Calculated properties

Crystal  Space group  Case  Functional  Remark  Result  measured
NiSnAs2  R3m  -1% uniaxial strain along [11-20]  PBE  -  density of states N(E) averaged over approximately E$_{F}$ ± 0.2 eV 0.623 states/eV per atom; mean carrier speed at the Fermi energy 5.157 10⁵ m/s; strain energy per atom 0.320 meV atom⁻¹; uniaxial stress (tension positive) -0.466 GPa  -
monoclinic Ga$_{2}$InN$_{2}$As  Cm  -  PBEsol  -  density of states N(E) averaged over approximately E$_{F}$ ± 0.2 eV 0.050 states/eV per atom  -
tetragonal niobium aluminum nitride NbAlN  P4/nmm  -  optB86b-vdW  -  density of states N(E) averaged over approximately E$_{F}$ ± 0.2 eV 0.380 states/eV per atom  -
CsCl-type iron rhodium  -  (001) plane strained biaxially by -1.5%  PBEsol  -  density of states N(E) averaged over approximately E$_{F}$ ± 0.2 eV 1.044 states/eV per atom; mean carrier speed at the Fermi energy 3.024 10⁵ m/s; spin polarization near the Fermi level -70.43 %; largest local spin magnetic moment μ$_{spin}$ 3.119 Bohr magnetons; strain energy per atom 4.353 meV atom⁻¹; average of the two in-plane principal stresses (tension taken as positive) -3.291 GPa  unstrained FeRh (ordered, Pm-3m): ordered moment = 3.1 μB (for Fe, ferromagnetic phase, approximate)
tetragonal TiCoCuAg intermetallic  P4mm  -  r2SCAN+rVV10  -  density of states N(E) averaged over approximately E$_{F}$ ± 0.2 eV 0.884 states/eV per atom  -
rhombohedral PtRu$_{3}$ intermetallic  R-3m  -1.5% axial strain in the [1-100] direction  PBEsol  -  density of states N(E) averaged over approximately E$_{F}$ ± 0.2 eV 0.994 states/eV per atom; mean carrier speed at the Fermi energy 5.179 10⁵ m/s; strain energy per atom 5.289 meV atom⁻¹; uniaxial stress (tension positive) -8.187 GPa  -
rhombohedral ordered Ge$_{0.125}$Si$_{0.875}$  R3  (0001) plane strained biaxially by +1.6%  PBEsol  doubtful  density of states N(E) averaged over approximately E$_{F}$ ± 0.2 eV 0.120 states/eV per atom  -
hexagonal RhCu intermetallic  P-6m2  under biaxial strain of +2% in the (0001) plane, other dimensions fixed  SCAN  -  density of states N(E) averaged over approximately E$_{F}$ ± 0.2 eV 1.043 states/eV per atom; mean carrier speed at the Fermi energy 3.556 10⁵ m/s; spin polarization near the Fermi level -43.62 %; largest local spin magnetic moment μ$_{spin}$ 0.498 Bohr magnetons; strain energy per atom 13.48 meV atom⁻¹; average of the two in-plane principal stresses (tension taken as positive) 9.038 GPa  -
niobium tungsten sulfide NbWS$_{4}$  -  freestanding sheet  WC  -  density of states N(E) averaged over approximately E$_{F}$ ± 0.2 eV 0.448 states/eV per atom  -
Sn$_{2}$HfSTe$_{4}$Se  -  freestanding sheet  revPBE  -  density of states N(E) averaged over approximately E$_{F}$ ± 0.2 eV 0.229 states/eV per atom  -
hexagonal ordered Zr$_{0.5}$Hf$_{0.5}$N  P-6m2  -  PBE+SOC  -  density of states N(E) averaged over approximately E$_{F}$ ± 0.2 eV 0.261 states/eV per atom  -
monoclinic Ge$_{7}$C  Cm  -  r2SCAN  -  density of states N(E) averaged over approximately E$_{F}$ ± 0.2 eV 0.059 states/eV per atom  -
hexagonal ordered Ni$_{2}$Si$_{0.5}$Ge$_{0.5}$  P-6m2  -  RPBE  -  density of states N(E) averaged over approximately E$_{F}$ ± 0.2 eV 0.627 states/eV per atom  -
fcc Fe  Fm-3m  -  LDA  not the ground state  density of states N(E) averaged over approximately E$_{F}$ ± 0.2 eV 1.562 states/eV per atom; mean carrier speed at the Fermi energy 3.888 10⁵ m/s; largest local spin magnetic moment μ$_{spin}$ 0.000 Bohr magnetons  ordered moment = 0.7 μB (γ (fcc), for Fe, approximate, metastable γ-Fe at low temperature)
rhombohedral Ru$_{4}$Mo$_{3}$ intermetallic  R-3m  -  PBEsol  -  density of states N(E) averaged over approximately E$_{F}$ ± 0.2 eV 1.200 states/eV per atom  -
tetragonal IrPtCoAl$_{3}$ intermetallic  P4mm  -  PBEsol  -  density of states N(E) averaged over approximately E$_{F}$ ± 0.2 eV 0.380 states/eV per atom  -